Simulation summary

short-circuited Pt(111)/wurtzite AlN(0001)/Pt(111) capacitor, 8 cation planes thick, fcc Pt strained to fit the film, abrupt single-domain model, with 2/3 N added for each outermost cation at its top interface, polarized toward the top interface, at the interface that the polarization points away from / r2SCAN+rVV10 (remark: not checked against measurements; an electrode reconstructed) / film–electrode spacing, measured from the outermost cations to the first electrode plane: 2.63 Å / vertical buckling in the electrode's terminating layer at the interface: 0.34 Å / Bader charge summed over the near half of the electrode, per interface area: 1.22 e/nm² / average net charge on the film's outermost nitrogen atoms from Bader analysis: -1.95 e / maximum height of the film's N atoms above its outermost cation plane: 0.52 Å